DFT results

r²SCAN+rVV10 run on 1,3-cyclohexadiene adsorbed on hydroxylated α-Al2O3(0001), with 15.3 bridging OH per nm², non-dissociative adsorption, θ = 0.73 nm⁻² finished: distortion energy of the surface on adsorption = 0.04 eV, ΔE_def of the adsorbate = 0.01 eV, adsorbate-surface interaction energy relative to the deformed fragments = -0.65 eV, non-local van der Waals contribution to the adsorption energy = -0.34 eV
rev-vdW-DF2//r²SCAN+rVV10 run on a-HfO₂ (6.7 OH/nm²), dichlorobis(cyclopentadienyl)hafnium adsorbed on a full inhibitor layer of bis(dimethylamino)dimethylsilane (bound by SiMe2(NMe2)2 + H* → SiC4H12N* + C2H7N; 1.7 per nm²), less one molecule per cell,, slab cell with a surface area of 1.19 nm² (remark: not checked against measurements; one patch of a glass that a learned potential made) finished: adsorption energy for molecular (undissociated) adsorption, negative if favourable = -1.18 eV
optB88-vdW//rev-vdW-DF2 run on surface reaction CH₂C(CH)CH₂_ads → CH₂CCH₂_ads + CH_ads at the Al/Ir-terminated (110) surface of IrAl (remark: the same calculation in rev-vdW-DF2 missed its lab check) finished: activation barrier relative to the adsorbed reactant = 0.69 eV
PBE0-D3(BJ)//ωB97X-D3(BJ) run on gas-phase dissociative ionization e⁻ + SiMe2(OH)2 → SiMe(OH)2 + CH3⁺ + 2 e⁻ (remark: not checked against measurements) finished: thermochemical threshold at 0 K = 13.89 eV
ωB97M-V//r²SCAN+rVV10 run on ZnEt2 adsorbed on hydroxylated hexagonal La2O3(0001), with 10.0 OH per nm², non-dissociative adsorption, θ = 0.83 nm⁻² (remark: not checked against measurements; one of several forms of this termination; the surface is metastable, as it has a lower form) finished: Ead (negative values indicate attraction to the surface) = -1.26 eV
r²SCAN run on monoclinic HfO2(010) between W(110) electrodes with 5.6 more O per nm², W atom (bonded to 14 W at 2.69 to 3.18 Å; 4.4 Å into the electrode from the electrode's outer plane) in a stack (remark: one small model of the interface) finished: net atomic charge of W from Bader analysis of the ground state = 0.03 e
r²SCAN on r²SCAN+rVV10 geometries run on gaseous hydridodimethylaluminium (AlHMe2), Al atom (bonded to H and 2 C), gas phase, single molecule finished: Bader atomic charge q(Al) in the electronic ground state = 2.21 e, Al Bader charge (core-hole state, incl. hole charge) = 2.23 e
r²SCAN run on low-density a-InGaZnO₄ (ρ = 4.75 g/cm³), Ga atom (bonded to 4 O; 3.96 Å from the defect) at an O vacancy holding one H (charge -1; as H on metal; the missing O was bonded to 1 In and 2 Ga; nearest metals Ga at 1.6 Å, Ga at 1.8 Å, In at 2.3 Å, Zn at 3.2 Å and Zn at 3.2 Å) (remark: such values missed their lab check; a learned potential made the glass; metals trap two of the electrons, and in HSE06 such forms are almost never as stable as charge +1) finished: nuclear quadrupole coupling constant C_Q of ⁷¹Ga = 14.8 MHz, asymmetry ηQ of the quadrupole coupling tensor = 0.82